Calculated properties

YMgB5O10 (space group P21/c)
functional: r2SCAN
calculated density: 3.60 g cm⁻³
decomposition energy (negative if stable): -12 meV/atom
cohesive energy of the solid: 6.74 eV atom⁻¹

WZr9Mg20O40 (space group C2/m, no. 12)
functional: r2SCAN
calculated density: 3.95 g cm⁻³
cohesive energy of the solid: 6.08 eV atom⁻¹